At the WC level, ZrAu5Ag2 in I4/mmm shows a density of states N(E) averaged over approximately E_F ± 0.2 eV of 0.347 states/eV per atom. At the PBEsol level, ordered YZrSe1.5S1.5 in Pm (remark: doubtful) shows a density of states N(E) averaged over approximately E_F ± 0.2 eV of 0.267 states/eV per atom. According to MS-B86bl, Cu3SbTe4 in I-42m has a density of states N(E) averaged over approximately E_F ± 0.2 eV of 0.323 states/eV per atom. At the PBEsol level, CoAg4Cu5 in P3m1 (remark: doubtful) shows a density of states N(E) averaged over approximately E_F ± 0.2 eV of 0.455 states/eV per atom. At the r²SCAN level, TaV5 in P-3m1 shows a density of states N(E) averaged over approximately E_F ± 0.2 eV of 1.563 states/eV per atom. At the optPBE-vdW level, MoZn in I4/mmm (-1% biaxial strain in the (100) plane) shows a density of states N(E) averaged over approximately E_F ± 0.2 eV of 0.397 states/eV per atom. At the HSE06 level, Co2Pd2GeSi in P4mm shows a density of states N(E) averaged over approximately E_F ± 0.2 eV of 0.367 states/eV per atom, a spin polarization around the Fermi energy of -0.94 % and a largest local magnetic moment (spin contribution) of 2.215 μB. According to mBEEF, molybdenum(III) sulfide in P2_1/m (+1% strain applied along the [010] axis) has a density of states N(E) averaged over approximately E_F ± 0.2 eV of 0.404 states/eV per atom. At the LAK level, La2GaAl2Pb in P-6m2 (with the lattice vectors of La2GaAl2Ge) shows a density of states N(E) averaged over approximately E_F ± 0.2 eV of 0.353 states/eV per atom. At the PBEsol level, AlW4Mo5 in P4/mmm (remark: doubtful) shows a density of states N(E) averaged over approximately E_F ± 0.2 eV of 0.680 states/eV per atom. At the optPBE-vdW level, MnFeCoNi in R3m shows a density of states N(E) averaged over approximately E_F ± 0.2 eV of 1.433 states/eV per atom, a mean Fermi speed of 2.524 10⁵ m/s, a spin polarization around the Fermi energy of -6.87 % and a largest local magnetic moment (spin contribution) of 2.020 μB. According to HLE17, LaCo in P6_3/mmc ((0001) in-plane biaxial strain of +1%) has a density of states N(E) averaged over approximately E_F ± 0.2 eV of 0.800 states/eV per atom, a mean Fermi speed of 2.239 10⁵ m/s, a spin polarization around the Fermi energy of -38.89 % and a largest local magnetic moment (spin contribution) of 1.236 μB. According to LDA, Hf2TaSe3Te3 in P3m1 has a density of states N(E) averaged over approximately E_F ± 0.2 eV of 0.424 states/eV per atom. At the r²SCAN level, IrCu2Al4 in Cmmm shows a density of states N(E) averaged over approximately E_F ± 0.2 eV of 0.227 states/eV per atom. According to PBEsol, Cu6Pb in R-3m has a density of states N(E) averaged over approximately E_F ± 0.2 eV of 0.300 states/eV per atom, an elastic tensor component C11 of 205.9 GPa, an elastic tensor component C12 of 99.52 GPa, an elastic tensor component C13 of 80.07 GPa, an elastic tensor component C33 of 104.2 GPa and an elastic tensor component C44 of 29.28 GPa. At the AM05 level, Ti2Ni4InGa in P4/mmm shows a density of states N(E) averaged over approximately E_F ± 0.2 eV of 1.033 states/eV per atom.